At the r²SCAN with half a core hole level, an O atom (neighbours In at 2.20 Å (which has 6 O), In at 2.21 Å (6 O), In at 2.23 Å (6 O), In at 2.31 Å (6 O)) in am-In2O3 (pristine, quenched model 6, 1 eV broadening, energies calibrated against the measured ZnO peak) (remark: not checked against measurements; a learned potential made the glass) shows an oxygen K-edge photoabsorption cross section at peak 1 of 3 of 1.27 Mb, a σ_peak (O K-edge, 2nd of 3 peaks) of 1.08 Mb and an O K-edge absorption cross section at the 3rd of 3 peaks of 0.42 Mb.